1. N on O's site with added H near the interface of amorphous Al2O3 on amorphous InGaZnO4, 2.7 Å into the amorphous Al2O3 from interface 1: r2SCAN meta-GGA (remark: one site in one model; includes a wider rearrangement of the stack; an unsure charge correction; its depth differs with its charge; the passivant doesn't stay bonded at the defect; not checked against measurements) energy to release H to an interstitial site 5.2 Å into amorphous Al<sub>2</sub>O<sub>3</sub>, Fermi level at mid-gap of amorphous InGaZnO<sub>4</sub> 0.40 eV